First-principles data

a-Si₃N₄ surface bearing 4.3 NH₂ groups and 4.3 NH groups per nm², reaction N-H* + Mo(NtBu)2(NMe2)2 → N-Mo(NtBu)2(NMe2)* + HNMe2 (Mo(NtBu)2(NMe2)2 = bis(tert-butylimido)bis(dimethylamido)molybdenum) at a full inhibitor layer of acetic acid (bound by AcOH + NH2* → C2H3O2* + NH3; 4.3 per nm²), less one molecule per cell,, at a gas pressure of 10 Pa, in a 1.16 nm² simulation cell | transition-state theory on rev-vdW-DF2//r2SCAN+rVV10 (remark: not checked against measurements; an unconfirmed saddle; its edge-sharing tetrahedra may be unusually reactive; one patch of a glass that a learned potential made; the slab has a lower form; with estimated vibrations) | activation energy for reaction out of the adsorbed state from the Arrhenius equation at 250 °C 1.74 eV | log10 of the surface reaction rate constant relative to the adsorbed state, k in s⁻¹, T = 250 °C -7.4 | decadic logarithm of the reverse reaction rate constant, k in s⁻¹, at 250 °C 10.0 | log10 of the reaction probability per impingement at T = 250 °C -20.2
bare Ru(0001) surface, reaction Ru(EtCp)2 → C14H17Ru* + H* (by C-H scission; Ru(EtCp)2 = bis(ethylcyclopentadienyl)ruthenium) at a full inhibitor layer of 1,2-ethanedithiol (bound by ethanedithiol → C2H5S2* + ½ H2; 3.2 per nm²), less one molecule per cell,, at a gas pressure of 10 Pa, in a 1.57 nm² simulation cell | transition-state theory on rev-vdW-DF2//r2SCAN+rVV10 (remark: not checked against measurements; with estimated vibrations) | activation energy for reaction out of the adsorbed state from the Arrhenius equation at 250 °C 0.33 eV | log10 of the surface reaction rate constant relative to the adsorbed state, k in s⁻¹, T = 250 °C 9.7 | decadic logarithm of the reverse reaction rate constant, k in s⁻¹, at 250 °C 6.5 | log10 of the reaction probability per impingement at T = 250 °C -0.1